CCSD(T)//ωB97X-D3(BJ) run on the gas-phase dissociative ionization e⁻ + RhCp → Rh + Cp⁺ + 2 e⁻ (remark: not checked against measurements; a ground state's spin is unsure; an atom's spin-orbit lowering may be too small) finished: thermochemical reaction threshold ΔE(0 K) = 11.70 eV
r2SCAN-D4//ωB97X-D3(BJ) run on gas-phase dissociative ionization e⁻ + HfCp(NMe2)2 → Hf(NMe2)2⁺ + Cp + 2 e⁻ (remark: not checked against measurements) finished: thermochemical reaction threshold ΔE(0 K) = 9.83 eV
PBE0-D3(BJ)//ωB97X-D3(BJ) run on gas-phase dissociative electron attachment e⁻ + B(SMe)3 → B(SMe)2 + SMe⁻ (remark: not checked against measurements) finished: thermochemical reaction threshold ΔE(0 K) = 2.43 eV
PBE0-D3(BJ)//ωB97X-D3(BJ) run on the gas-phase dissociative electron attachment e⁻ + Ge(SiCl3)Cl3 → Ge(SiCl3)Cl2⁻ + Cl (remark: not checked against measurements) finished: thermochemical reaction threshold ΔE(0 K) = 0.18 eV
PBE0-D3(BJ)//ωB97X-D3(BJ) run on the gas-phase dissociative electron attachment e⁻ + AsH(SiH3) → As(SiH3) + H⁻ (remark: not checked against measurements) finished: thermochemical reaction threshold ΔE(0 K) = 2.28 eV
ωB97M-V//ωB97X-D3(BJ) run on the gas-phase dissociative electron attachment e⁻ + SiMe3(StBu) → SiMe2(StBu) + CH3⁻ (remark: not checked against measurements) finished: thermochemical reaction threshold ΔE(0 K) = 3.85 eV
ωB97M-V//ωB97X-D3(BJ) run on dissociative attachment process e + AlOF → O⁻ + AlF in the gas phase (remark: not checked against measurements) finished: thermochemical reaction threshold ΔE(0 K) = 2.50 eV
CCSD(T)//ωB97X-D3(BJ) run on gas-phase DI channel e⁻ + TiOF₂ → 2e⁻ + TiF₂⁺ + O (remark: not checked against measurements; some of this molecule's thresholds have a large triples correction) finished: thermochemical reaction threshold ΔE(0 K) = 14.88 eV
r2SCAN-D4//ωB97X-D3(BJ) run on gas-phase electron-impact dissociative ionization e + MoF(NH₂) → MoF⁺ + NH₂ + 2e (remark: not checked against measurements) finished: thermochemical reaction threshold ΔE(0 K) = 11.63 eV
r2SCAN-D4//ωB97X-D3(BJ) run on the gas-phase dissociative ionization e⁻ + YI → Y⁺ + I + 2 e⁻ (remark: not checked against measurements; includes a large, rough spin-orbit shift; a ground state's spin is unsure) finished: thermochemical reaction threshold ΔE(0 K) = 9.57 eV
r2SCAN-D4//ωB97X-D3(BJ) run on gas-phase DEA reaction AlClBr + e⁻ → AlBr⁻ + Cl (remark: not checked against measurements) finished: thermochemical reaction threshold ΔE(0 K) = 2.90 eV
ωB97M-V//ωB97X-D3(BJ) run on gas-phase ion-pair formation e⁻ + Co(tmeda) → Co⁻ + tmeda⁺ + e⁻, tmeda: tetramethylethylenediamine (remark: not checked against measurements; far from the other functionals; a ground state's spin is unsure) finished: thermochemical reaction threshold ΔE(0 K) = 7.27 eV
PBE0-D3(BJ)//ωB97X-D3(BJ) run on the gas-phase dissociative ionization e⁻ + GeCl3(OPh) → GeCl2(OPh)⁺ + Cl + 2 e⁻ (remark: not checked against measurements) finished: thermochemical reaction threshold ΔE(0 K) = 11.78 eV
PBE0-D3(BJ)//ωB97X-D3(BJ) run on gas-phase dissociative electron attachment e⁻ + SiMeI → SiI⁻ + CH3 (remark: not checked against measurements) finished: thermochemical reaction threshold ΔE(0 K) = 1.37 eV
B2GP-PLYP-D3(BJ)//ωB97X-D3(BJ) run on gas-phase dissociative ionization e⁻ + n-C4H10 → nBu + H⁺ + 2 e⁻, parent molecule: butane (remark: this method's mean absolute error is over its lab check's limit) finished: thermochemical reaction threshold ΔE(0 K) = 17.78 eV
ωB97M-V//ωB97X-D3(BJ) run on gas-phase dissociative ionization e⁻ + Zn(iBu) → Zn + iBu⁺ (rearranged) + 2 e⁻ (remark: not checked against measurements; unsure, as CCSD(T) disagrees) finished: thermochemical reaction threshold ΔE(0 K) = 6.86 eV
r2SCAN-D4//ωB97X-D3(BJ) run on the gas-phase dissociative electron attachment e⁻ + InMe(OAc) → InMe⁻ + OAc (remark: not checked against measurements) finished: thermochemical reaction threshold ΔE(0 K) = 2.50 eV
r2SCAN-D4//ωB97X-D3(BJ) run on gas-phase dissociative ionization e⁻ + InHMe2 → InMe2 + H⁺ + 2 e⁻ (remark: not checked against measurements) finished: thermochemical reaction threshold ΔE(0 K) = 16.49 eV
ωB97M-V//ωB97X-D3(BJ) run on gas-phase DI channel e⁻ + CHF₂CF₂CH₂F → 2e⁻ + CHF₂CFCH₂F⁺ + F, parent molecule: 1,1,2,2,3-pentafluoropropane finished: thermochemical reaction threshold ΔE(0 K) = 13.66 eV
CCSD(T)//ωB97X-D3(BJ) run on the gas-phase dissociative electron attachment e⁻ + VMe → V + CH3⁻ (remark: not checked against measurements; a ground state's spin is unsure) finished: thermochemical reaction threshold ΔE(0 K) = 2.08 eV
ωB97M-V//ωB97X-D3(BJ) run on gas-phase dissociative ionization e⁻ + SiMe2(vinyl) → SiMe2⁺ + C2H3 + 2 e⁻ (remark: not checked against measurements) finished: thermochemical reaction threshold ΔE(0 K) = 10.74 eV
B2GP-PLYP-D3(BJ)//ωB97X-D3(BJ) run on the gas-phase ion-pair formation e⁻ + ZrCl3(OiPr) → ZrCl2(OiPr)⁺ + Cl⁻ + e⁻ (remark: not checked against measurements) finished: thermochemical reaction threshold ΔE(0 K) = 8.48 eV
ωB97M-V//ωB97X-D3(BJ) run on dissociative attachment process e + CClBr₂I → Cl⁻ + CBr₂I in the gas phase (remark: not checked against measurements) finished: thermochemical reaction threshold ΔE(0 K) = -0.67 eV
ωB97M-V//ωB97X-D3(BJ) run on dissociative attachment process e + CoF₂Cl → Cl⁻ + CoF₂ in the gas phase (remark: not checked against measurements) finished: thermochemical reaction threshold ΔE(0 K) = -1.72 eV